First-principles data

fluorinated anatase TiO2 (101), terminal F density 5.2 nm⁻², bridging F density 5.2 nm⁻², Hf atom (bonded to 4 Cl, and to F of the surface) of intact adsorbed HfCl4, coverage 0.86 per nm²
functional: HSE06 ΔSCF on r2SCAN+rVV10 geometries
remark: not checked against measurements; less sure for a transition metal in a compound
ΔBE(Hf 4f7/2) vs. gas-phase HfCl4 (reference Hf bonded to 4 Cl): -1.32 eV

interstitial Ti in amorphous Si2N2O, charge 0, mean over cells' lowest sites
functional: DD-PBE0 on r2SCAN geometries
remark: not checked against measurements; a learned potential made the glass; the guest binds to a flaw of the glass in some cells; the glass settled further in some cells
E_sol (ref. free Ti atom): -4.59 eV

cubic boron nitride in F-43m, B_{N} center, charge +3, spin 1/2, about C1 symmetry, nucleus: N with 4 B at 1.55 to 1.58 Å, 2.02 Å from the atom with the most spin
functional: r2SCAN on HSE06 geometries
remark: this charge is never the stable one; in a test radical the isotropic part was over 25% off the all-electron value
isotropic part of the nitrogen-14 hyperfine tensor: 33.3 MHz
axial part b of the ¹⁴N hyperfine interaction (A∥ = a_iso + 2b): 6.68 MHz

Si0.5Ge0.5(100), with OH on each dimer's Si and H on its Ge, on alternate sides of the row, band of the Si-O stretch of OH bonded to Si (mixed with the bend of OH bonded to Si; motion of the slab's own bonds; the higher in wavenumber of 2 such; 3 modes per cell), 1.2 nm² cell
functional: r2SCAN+rVV10
remark: one random arrangement of the alloy
minimum harmonic wavenumber among the band's modes: 882 1/cm
ν̃_harm of the band's highest-wavenumber component: 888 1/cm

orthorhombic titanium disilicide in Fddd, random substitution of titanium by nickel, 2.9 per 100 lattice sites, or 9% of the Ti sites
functional: r2SCAN on PBEsol geometries
Fermi-level DOS per atom: 0.33 states/(eV atom)

Ir(C2H4)2Cp adsorbed on Ir(111) precovered with 5.6 NH per nm², 1.61 nm² cell
functional: rev-vdW-DF2
remark: this method missed its lab check on clean surfaces; the search may have missed a lower arrangement of the layer; it binds differently on the clean surface
adsorption energy relative to that on the clean surface (positive = destabilized): 0.16 eV

Al(CH3)2Cl* → Al(CH3)2* + Cl* on Al-terminated RuAl(100) with 3.1 Cp nm⁻² preadsorbed, 1.61 nm² cell
functional: RPBE//rev-vdW-DF2
remark: the barrier may be far too high, as the top wasn't joined to the reactant; any barrier to entering the layer is left out; no saddle, as the path falls straight to the products
peak energy of the proposed reaction pathway with respect to the gaseous reactant: 1.44 eV

NiAl in Pm-3m, Ca on Al's site
functional: PBEsol on r2SCAN geometries
remark: not checked against measurements
Ca impurity formation energy, referenced to bulk Ca and bulk Al: 2.66 eV

(Li, Sc)-codoped w-ZnO with Li on 4.17% and Sc on 4.17% of cation sites, stress-free, one quasi-random Zn44Li2Sc2O48 cell, lowest unconstrained path found for polarization reversal in 48 formula units
functional: r2SCAN+rVV10
remark: not checked against measurements
polarization reversal barrier: 61.4 meV per formula unit

3C-SiC in F-43m, Li on Si's site, charge -1, 2 unpaired electrons, no free-carrier scattering, 1e20 defects/cm³
functional: r2SCAN + T-matrix and Boltzmann transport
remark: this method missed its lab check on dopants that give free carriers; the defect's scattering is probably a little low; leaves out scattering by the defect's spin or reorientation; rough, as its electronic state depends on the k-points
average phonon-defect relaxation rate 1/τ at 2 THz, force-constant change only: 0.43 ns⁻¹
average phonon-defect relaxation rate 1/τ at 3 THz, force-constant change only: 2.5 ns⁻¹
average phonon-defect relaxation rate 1/τ at 4 THz, force-constant change only: 11 ns⁻¹
average phonon-defect relaxation rate 1/τ at 6 THz, force-constant change only: 220 ns⁻¹
average phonon-defect relaxation rate 1/τ at 8 THz, force-constant change only: 130 ns⁻¹
average phonon-defect relaxation rate 1/τ at 12 THz, force-constant change only: 120 ns⁻¹

theta-aluminium oxide, V_{Al} center, on the Al site with 4 O neighbours at a mean 1.77 Å, net spin 2 μB at charge -1 and 1 μB at charge -2, in a metastable form at charge -2
functional: HSE06
E(-1/-2) - E_VBM: 2.42 eV
E_CBM - E(-1/-2): 4.16 eV

free-standing rutile (P42/mnm) SnO2(110) slab with 4 cation layers, 2×1 cell, with 2 × (O added as a peroxide) on each face per 43 Å² cell
functional: r2SCAN+rVV10
remark: not checked against measurements
average cation Bader charge in cation layer 1 from the surface (averaged over both surfaces): 2.51 e
average cation Bader charge in cation layer 2 from the surface (averaged over both surfaces): 2.60 e